Computed values

1. an O vacancy in amorphous In-Ga oxide (In:Ga = 1:5), 180-atom sample no. 8: HSE06 + transition-state theory with r2SCAN prefactors (remark: a learned potential made the glass; not checked against measurements) common logarithm of the defect's effective diffusion coefficient in cm² s⁻¹, 100 °C, E_F = E_C, trapping at charge 0 included -21.5, common logarithm of the defect's effective diffusion coefficient in cm² s⁻¹, 200 °C, E_F = E_C, trapping at charge 0 included -17.2, common logarithm of the defect's effective diffusion coefficient in cm² s⁻¹, 300 °C, E_F = E_C, trapping at charge 0 included -14.4, common logarithm of the defect's effective diffusion coefficient in cm² s⁻¹, 400 °C, E_F = E_C, trapping at charge 0 included -12.5
2. surface reaction CH3N(CH3)CH2C(CH3)O_ads → CH3N(CH3)CH2C(CH2)O_ads + H_ads on single-crystal Cu(111): harmonic transition-state theory on optB88-vdW//rev-vdW-DF2 (remark: the same calculation in rev-vdW-DF2 missed its lab check on barriers) log10 of the rate constant of the forward reaction in s⁻¹ at 200 °C 3.3, log10 of the rate constant of the forward reaction in s⁻¹ at 300 °C 4.8, log10 of the rate constant of the forward reaction in s⁻¹ at 400 °C 5.9, log10 of the reverse rate constant in s⁻¹ at 300 °C, per site at unit coverages 8.0, log10 of the probability of reaction per surface impingement from the gas at 300 °C -4.9
3. aqueous conversion of [Sn(NH2OH)(H2O)5]²⁺ (distorted pentagonal pyramidal, singlet, ligand bound by 1 O on N, protonated at amine N) to [Sn(NH2OH)(H2O)4]²⁺ (square pyramidal, singlet, ligand bound by 1 O on N, protonated at amine N), balanced by liquid water; ligand, in any protonation state: hydroxylamine: PBE0-D3(BJ)/SMD//B3LYP-D4 with no outer waters (remark: not checked against measurements) standard ΔG at 25 °C -7.5 kJ/mol
4. P in hcp Ru at the symmetric tilt grain boundary with boundary plane (11-23) and rotation axis [1-100], one solute atom per 0.83 nm²: GGA-PBEsol (remark: only its sign in r2SCAN was checked against measurements) solute-induced change in the work of separation per solute atom in the Rice-Wang model, lowest-energy site on either fracture surface (negative = embrittling) -1.51 eV
5. amorphous SiO2 with an OH coverage of 4.1 nm⁻², etch step (*O)2SiF2 + HF(g) + H2O(g) → (*O)SiF3 + *OH + H2O(g) (HF breaking the Si-O back bond, with H2O as the proton's relay; once the site has reacted with 1 HF), at a site where one Si atom starts bonded to F at 1.57, F at 1.58, O at 1.59, O at 1.61 Å, 1.45 nm² cell: RPBE//r2SCAN+rVV10 (remark: r2SCAN+rVV10 missed its lab check on barriers; one patch of a glass that a learned potential made; one site of one small amorphous model; the surface is metastable, as it has a lower form) intrinsic activation energy (relative to the adsorbed reactant) 0.78 eV, TS energy relative to separated reactants 0.00 eV, reverse barrier from the adsorbed products 0.54 eV, E_a,overall (largest rise from any state to a later one, incl. desorption) 0.93 eV
6. Ti(CH2)Cl3 adsorbed on Si-terminated C54-TiSi2(111): rev-vdW-DF2 shortest Ti–Si bond length between adsorbate and surface 2.88 Å, shortest Ti-Ti bond length at the adsorbate/surface interface 3.00 Å, shortest C–Si bond length between adsorbate and surface 1.87 Å, shortest C–Ti bond length between adsorbate and surface 2.31 Å, Ti–C bond length in the adsorbate 2.29 Å, length of the longest C-H bond within the adsorbed species 1.11 Å
7. aqueous cleavage of the Si-N bond of Si(OH)2-NH in the ring Si(OH)2NH(SiH2NH)3 (a cluster model of silicon nitride) by water, 3 further explicit waters, in pure water, associative path: PBE0-D3(BJ)/SMD//B3LYP-D4 (remark: this method missed its lab check; the change with temperature is unreliable; a lower path may exist; ωB97M-V's Si-N barriers are far below those from measured etch rates) log10 of the per-bond transition state theory rate in s⁻¹ at 80 °C in pure H2O -0.6, log10 of the per-bond transition state theory rate in s⁻¹ at 160 °C in pure H2O -0.2
8. pristine TiN(100), C atom (bonded to O and Ru, and to Ti of the surface; one of 2 alike) of intact adsorbed tricarbonyl(2,3-dimethylbutadiene)ruthenium, coverage 0.86 per nm²: PBEsol ΔSCF on r2SCAN+rVV10 geometries (remark: its lab check passed, but had no case like this) Fermi-referenced C 1s XPS binding energy calibrated to a single measured peak 285.61 eV
9. the gas-phase dissociative ionization e⁻ + AlCl(NiPr2) → AlCl + NiPr2⁺ (rearranged) + 2 e⁻: ωB97M-V//ωB97X-D3(BJ) (remark: not checked against measurements) reaction threshold energy from thermochemistry at 0 K 6.74 eV
10. the reaction CCHCHCC* → CHCC* + CHC* on Mo(111): r2SCAN+rVV10//rev-vdW-DF2 (remark: not checked against measurements) reaction energy with each species adsorbed separately -0.54 eV
11. monoclinic HfO2 in P21/c, Al on Hf's site next to F on O's site, charge +1, spin 1/2, on the O site with 3 Hf at a mean 2.08 Å, about C1 symmetry, nucleus: O with 3 Hf at 2.12 to 2.21 Å and 1 O at 2.40 Å, with the most spin: r2SCAN on HSE06 geometries (remark: a lower, rearranged state exists; in a test radical the isotropic part was over 25% off the all-electron value) ¹⁷O hyperfine coupling (A_xx + A_yy + A_zz)/3 -87.0 MHz, electron–nuclear dipolar coupling constant T for ¹⁷O (A∥ = A_iso + 2T) -99.5 MHz
12. gaseous Ga(SiH3)2, name: bis(silyl)gallium: binary-encounter-Bethe (BEB) theory on Hartree-Fock orbitals with an ωB97M-V threshold (remark: not checked against measurements) total cross section for ionization by electron impact at 8 eV 0.211 Å², total cross section for ionization by electron impact at 10 eV 0.758 Å², total cross section for ionization by electron impact at 12 eV 1.53 Å², total cross section for ionization by electron impact at 15 eV 3.29 Å², total cross section for ionization by electron impact at 20 eV 6.43 Å², total cross section for ionization by electron impact at 30 eV 10.3 Å²
13. gas-phase reaction Ge(NEtMe)4 + HF → GeF(NEtMe)3 + HNEtMe: PBE0-D3(BJ) (remark: not checked against measurements; the reactants first form a complex; the barrier from the reactants' complex may be much higher) enthalpy of activation at 298 K (one step, relative to separated reactants) 1.3 kJ/mol, S(TS) − ΣS(separated reactants) at 298 K and 1 bar, one step -143 J/(mol K)
14. an antiparallel bilayer of HfSe2 on GaSe midway between AbbA BaC and AbbA CbA stacking, sites lettered from the bottom, anions in capitals, strained to a common lattice: rev-vdW-DF2 (remark: not checked against measurements) electrostatic potential difference (vacuum above minus vacuum below) -45.5 mV
15. the first intermediate in the aqueous cleavage of the Si-O bond of Si(OSiH3)F2-OSiH3 (a cluster model of SiO2) by water, 3 further explicit waters, in pure water, associative path; at this point: adduct: ωB97M-V/SMD//B3LYP-D4 Si–O(leaving group) Wiberg bond index 0.70, q_IAO(central Si) 1.97 e, IAO partial charge of the leaving oxygen atom -1.02 e
16. gas-phase reaction TiCl3(NHtBu) → TiCl3(NH2) + Me2C=CH2: ωB97M-V//PBE0-D3(BJ) (remark: not checked against measurements) reaction enthalpy at 298 K 81.2 kJ/mol, ΔG_r at 298 K and 1 bar 24 kJ/mol, ΔG_r at 500 K and 1 bar -17 kJ/mol, ΔG_r at 700 K and 1 bar -58 kJ/mol